Simulation summary

| Formula | Space group | Case | Method | Average volume per atom [Å3/atom] |
|---|---|---|---|---|
| MgTlO6I | P312 | at 12 GPa | HSE | 11.2 |
| Ta2WV | P4/mmm | - | rMS-RPBEl | 16.2 |
| Al3GaAs2P2 | P3m1 | - | GGA-PBEsol | 21.5 |
| Al4In3P4As3 | R3m | - | r²SCAN | 23.7 |